DFT results

r2SCAN gives the Mn-Rh-Pd-Al compound MnRhPdAl (I-4m2) a density of electronic states at εF of 0.15 per eV per atom.
r2SCAN+rVV10 predicts that La4GeS3 (I4/mmm) has a density of electronic states at εF of 0.37 per eV per atom.
r2SCAN predicts that WNi12Ga3 (P4/mmm) has a density of electronic states at εF of 0.35 per eV per atom.
r2SCAN gives the palladium copper arsenide Pd3CuAs (P2_1/m) a density of electronic states at εF of 0.35 per eV per atom.